Simulation summary

Compound & Space group & Functional & Remark & Result \\
\hline
YbOBr & #129 & r2SCAN+rVV10 & - & linear pressure coefficient of E$_g$ -2.5 meV/GPa; computed hydrostatic deformation potential of the gap (dE_g/dlnV) 0.07 eV; computed change in the smallest direct energy gap per unit volumetric strain 0.06 eV; relative change in magnetic moment per unit volumetric strain, (dM/M)/(dV/V) 0.00; bulk modulus −V(∂P/∂V) 29.5 GPa \\
Ca$_4$MgAl$_2$Si$_3$O$_{14}$ & #1 & r2SCAN & - & linear pressure coefficient of E$_g$ 24.5 meV/GPa; computed hydrostatic deformation potential of the gap (dE_g/dlnV) -2.44 eV; computed change in the smallest direct energy gap per unit volumetric strain -2.73 eV; bulk modulus −V(∂P/∂V) 99.5 GPa \\
Sc2Te3 & C2/c & r2SCAN+rVV10 & - & linear pressure coefficient of E$_g$ -90.7 meV/GPa; computed hydrostatic deformation potential of the gap (dE_g/dlnV) 3.96 eV; computed change in the smallest direct energy gap per unit volumetric strain 2.54 eV; bulk modulus −V(∂P/∂V) 43.7 GPa \\
Na4TeO5 & P-1 & r2SCAN & - & linear pressure coefficient of E$_g$ 61.9 meV/GPa; computed hydrostatic deformation potential of the gap (dE_g/dlnV) -4.03 eV; computed change in the smallest direct energy gap per unit volumetric strain -4.24 eV; bulk modulus −V(∂P/∂V) 65.1 GPa \\
Ba2YFeO5 & P21/c & r2SCAN+U & - & linear pressure coefficient of E$_g$ 2.1 meV/GPa; computed hydrostatic deformation potential of the gap (dE_g/dlnV) -0.15 eV; computed change in the smallest direct energy gap per unit volumetric strain -0.55 eV; relative change in magnetic moment per unit volumetric strain, (dM/M)/(dV/V) 0.04; bulk modulus −V(∂P/∂V) 73.0 GPa \\
RbGeB$_3$O$_7$ & #33 & r2SCAN & - & linear pressure coefficient of E$_g$ 97.6 meV/GPa; computed hydrostatic deformation potential of the gap (dE_g/dlnV) -3.01 eV; computed change in the smallest direct energy gap per unit volumetric strain -3.01 eV; bulk modulus −V(∂P/∂V) 30.8 GPa \\
SnIr2S5 & P2/m & r2SCAN+rVV10 & - & linear pressure coefficient of E$_g$ -34.5 meV/GPa; computed hydrostatic deformation potential of the gap (dE_g/dlnV) 1.37 eV; computed change in the smallest direct energy gap per unit volumetric strain 1.75 eV; bulk modulus −V(∂P/∂V) 39.6 GPa \\
V$_3$O$_5$F & #31 & r2SCAN+U & - & linear pressure coefficient of E$_g$ -11.6 meV/GPa; computed hydrostatic deformation potential of the gap (dE_g/dlnV) 2.14 eV; computed change in the smallest direct energy gap per unit volumetric strain 2.01 eV; relative change in magnetic moment per unit volumetric strain, (dM/M)/(dV/V) 0.23; bulk modulus −V(∂P/∂V) 185 GPa \\
GdS$_2$ & #14 & r2SCAN & - & linear pressure coefficient of E$_g$ -51.7 meV/GPa; computed hydrostatic deformation potential of the gap (dE_g/dlnV) 4.24 eV; computed change in the smallest direct energy gap per unit volumetric strain 3.55 eV; relative change in magnetic moment per unit volumetric strain, (dM/M)/(dV/V) 0.02; bulk modulus −V(∂P/∂V) 82.0 GPa \\
RbSmS2 & R-3m & r2SCAN+rVV10 & 4f levels left out & linear pressure coefficient of E$_g$ -43.2 meV/GPa; computed hydrostatic deformation potential of the gap (dE_g/dlnV) 2.01 eV; computed change in the smallest direct energy gap per unit volumetric strain 2.30 eV; bulk modulus −V(∂P/∂V) 46.6 GPa \\
C12H13N3O & P-1 & r2SCAN+rVV10 & - & linear pressure coefficient of E$_g$ -90.9 meV/GPa; computed hydrostatic deformation potential of the gap (dE_g/dlnV) 1.07 eV; computed change in the smallest direct energy gap per unit volumetric strain 0.83 eV; bulk modulus −V(∂P/∂V) 11.8 GPa \\
CoV$_2$Se$_4$ & #12 & r2SCAN & - & linear pressure coefficient of E$_g$ -10.5 meV/GPa; computed hydrostatic deformation potential of the gap (dE_g/dlnV) 0.74 eV; computed change in the smallest direct energy gap per unit volumetric strain 0.74 eV; relative change in magnetic moment per unit volumetric strain, (dM/M)/(dV/V) 0.61; bulk modulus −V(∂P/∂V) 70.0 GPa \\
Mn2SnSe4 & Pnma & r2SCAN+rVV10 & - & linear pressure coefficient of E$_g$ -59.4 meV/GPa; computed hydrostatic deformation potential of the gap (dE_g/dlnV) 3.03 eV; computed change in the smallest direct energy gap per unit volumetric strain 3.05 eV; relative change in magnetic moment per unit volumetric strain, (dM/M)/(dV/V) 0.17; bulk modulus −V(∂P/∂V) 51.0 GPa \\
CsGa$_3$(SeO$_3$)$_2$F$_6$ & #186 & r2SCAN & - & linear pressure coefficient of E$_g$ -13.9 meV/GPa; computed hydrostatic deformation potential of the gap (dE_g/dlnV) 0.44 eV; computed change in the smallest direct energy gap per unit volumetric strain -1.15 eV; bulk modulus −V(∂P/∂V) 31.8 GPa \\
AgAlTeS & #24 & r2SCAN+rVV10 & - & linear pressure coefficient of E$_g$ 3.9 meV/GPa; computed hydrostatic deformation potential of the gap (dE_g/dlnV) -0.21 eV; computed change in the smallest direct energy gap per unit volumetric strain -1.59 eV; bulk modulus −V(∂P/∂V) 53.8 GPa \\
AgSbO(SeO$_3$)$_2$ & #63 & r2SCAN+rVV10 & - & linear pressure coefficient of E$_g$ 3.9 meV/GPa; computed hydrostatic deformation potential of the gap (dE_g/dlnV) -0.19 eV; computed change in the smallest direct energy gap per unit volumetric strain -0.19 eV; bulk modulus −V(∂P/∂V) 48.7 GPa \\